MS2 run on V2CO (P-6m2) finished: average DOS within approximately ±0.2 eV of the Fermi level = 0.355 states/eV per atom, avg. Fermi velocity vF = 2.615 10⁵ m/s
GGA-PBEsol run on trigonal Pd-In-Sn compound PdInSn₂ (P3̄m1, no. 164), under biaxial strain of +2.4% in the (101̄0) plane finished: average DOS within approximately ±0.2 eV of the Fermi level = 0.400 states/eV per atom, avg. Fermi velocity vF = 7.692 10⁵ m/s, E_strain = 5.891 meV/atom, mean in-plane stress σ∥ (positive = tensile) = 2.101 GPa
GGA-PBE run on hexagonal ordered VSe₀.₅S₀.₅ (P6̄m2, no. 187) (remark: not the ground state) finished: average DOS within approximately ±0.2 eV of the Fermi level = 0.723 states/eV per atom, avg. Fermi velocity vF = 2.006 10⁵ m/s, near-EF spin polarization = 31.86 %, max. atomic spin moment ms = 1.626 Bohr magnetons
LAK run on cubic TiNbCl₆ (titanium niobium chloride) (Fm3̄m, no. 225), under an applied pressure of 4 GPa finished: average DOS within approximately ±0.2 eV of the Fermi level = 0.637 states/eV per atom